## Co2Ga3 [P-3m1]
AM05 results
average DOS within approximately ±0.2 eV of the Fermi level: 0.821 states/eV per atom

## GaB4P4Sb [I-4]
DFT (PBEsol) results
minimum optical phonon frequency ω_min at the Γ point (imaginary modes negative): 165.3 cm^-1
one-third of the trace of the high-frequency dielectric tensor: 11.16
κ_l,avg (300 K): 84.30 W m⁻¹ K⁻¹
lattice contribution to the thermal conductivity normal to the c axis at room temperature: 80.73 W m⁻¹ K⁻¹
lattice thermal conductivity κ_L along c at room temperature: 91.44 W m⁻¹ K⁻¹
mean κ_lat of the monoisotopic crystal at room temperature: 88.80 W m⁻¹ K⁻¹

## NaLaTi2O6 [C2/m]
HSE06+BSE results
remark: doubtful
lowest direct exciton binding energy: 1.331 eV
lowest bright exciton energy: 3.992 eV
index of refraction at 589 nm (excitons included): 1.972

## Sr3GeO5 [P-43m]
MS1 results
atomic volume: 16.8 Å³/atom

## KAsF6 [R-3], +1.5% [0001] uniaxial strain
DD-PBE0 results
calculated energy gap: 12.42 eV

## Fe6Co4MnNi [C2/m]
DFT (PBEsol) results
atomic volume: 11.0 Å³/atom

## InGa2Al2As5 [I-4m2]
DFT (PBEsol) results
isotropic aggregate V_S: 2.802 km s⁻¹
Debye temperature from elastic constants: 322.6 K

## CsLiZrBr4Cl2 [C2]
DFT (PBEsol) results
bulk modulus B_0: 12 GPa